crystal, space group, case, method, remark, result
lithium silver lutetium telluride LiAg3Lu4Te8, "P-3m1, #164", -, r2SCAN, -, atomic volume 28.0 Å³/atom
rubidium lithium molybdenum oxide RbLiMoO4, "Cc, #9", "Zn_Li, 1 in 4", DD-PBE0, doubtful, calculated max. energy gap near E_F 3.642 eV
Sr-La-Pd-In compound Sr9LaPd4In2, "P1, #1", close pair, r2SCAN, -, electronic DOS in a window of about ±0.4 eV centered on the Fermi energy 0.590 states/eV per atom
monoclinic CsSnCl3(001), -, 15.3 Å film, PBEsol, -, mean NN distance 2.734 Å; z_max − z_min of the slab's atomic positions 14.34 Å; separation of the closest pair of atoms 2.499 Å